Computed values

| Compound | Space group | Case | Functional | Remark | Result |
|---|---|---|---|---|---|
| Cu2CdSiSe3S | Cm | P on Si's site | r2SCAN with HSE06 band edges | - | emission linewidth at 300 K for hole capture by the 0 charge state 0.30 eV |
| monoclinic YAl<sub>3</sub>N<sub>4</sub> | Cm, no. 8 | Sm replacing Y | r2SCAN with HSE06 band edges | - | photoluminescence linewidth at 300 K for recombination of a conduction-band electron with the defect in charge state +1 0.56 eV |
| beta-NaGaO<sub>2</sub> | - | Yb replacing Na | r2SCAN with HSE06 band edges | further charges may be stable | emission linewidth at 300 K for hole capture by the +1 charge state 0.52 eV |
| orthorhombic HfS<sub>3</sub> | Cmcm, no. 63 | N replacing S, at (x, y, z) = (0.2, 0.91, 0.25), Wyckoff 8g | r2SCAN+rVV10 with HSE06 band edges | - | emission linewidth at 300 K for hole capture by the -1 charge state 0.40 eV |